Calculated properties

Crystal, Space group, Case, Functional, Remark, Electron effective mass m* [m_0], experimental value
C4CoHgN4Se4, I-4, (001)-plane biaxial strain: -0.8%, HISS, -, 4.28, -
Ac2HfN2O2, I4/mmm, -, r²SCAN, -, 0.47, -
C12H6Te6, C2/c, -, optB86b-vdW, doubtful, 2.17, -
LiGaC4N4, P-43m, -, WC, -, 2.65, -
C11H24Cl6Al2Te2, P-1, -, mBEEF, doubtful, 5.15, -
VCoGe, F-43m, -, WC, -, 0.40, -
AlCuS2, R-3m, at the lattice parameters of ScCuS2, HSE06, -, 0.39, "unstrained AlCuS2 (I-42d): electron mass = 0.12 m_e (single crystal, exciton reflectivity analysis)"
ClHMg, P6_3/mmc, (11-20)-plane biaxial strain: +1.5%, GLLB-SC, -, 0.49, -
I5RbZn2, C2, -, HSE06, -, 0.36, -
AgLuSeTe, P2/m, -, r²SCAN, doubtful, 0.44, -
O6PdY2Zn, R-3, -, HSE06, -, 1.51, -
GeO3Ti, Pm-3m, -, AM05, doubtful, 0.60, -
C12H10Cl2HgN2O4, P-1, (001)-plane biaxial strain: -3%, r2SCAN+D3(BJ), -, 4.42, -
AgNaO4PTl, I-4, at the lattice parameters of KNaTlPO4, HLE17, -, 0.80, -
CH3F, P2_1/c, external pressure of 4 GPa, TASK, "doubtful: the cells may differ in a second way, such as a distortion that only some of them made, so their differences needn't come from the stated change", 1.11, -
ClN3, Cmc2_1, external pressure of 1 GPa, r²SCAN, -, 1.51, -